Computed values

formula	system	method	remark	Arrhenius desorption energy E_des of the gaseous product, T = 250 °C [eV]	log10 of the desorption rate constant of the gaseous product in s⁻¹ at 250 °C
methylated amorphous SiO2 (a model of SiOCH), with 2.8 Si-CH3 and 1.4 OH per nm²	reaction O-H* + Hf(OiPr)4 → O-Hf(OiPr)3* + iPrOH (Hf(OiPr)4 = tetraisopropoxohafnium), 1.45 nm² cell, gas at 10 Pa	transition-state theory on rev-vdW-DF2//r²SCAN+rVV10	not checked against measurements; one patch of a glass that a learned potential made; the slab may have a lower form	0.74	10.5